compound, system, functional, remark, harmonic vibrational frequency [cm⁻¹]
low-cristobalite SiO2(101) (single-silanol coverage: 4.9 nm⁻²), "band of the Mo-O stretch of OH bonded to Mo (one mode per cell) at the reacting site before the step O-MoCl3(OH)* + H2O → O-MoCl2(OH)2* + HCl (earlier: MoCl5 binds at O-H and loses Cl as HCl, then H2O replaces the grafted group's Cl with OH, releasing HCl), 1.6 nm² surface cell", PBEsol, "such values missed their lab check in r2SCAN+rVV10; less sure, as it couples to atoms that were held", 733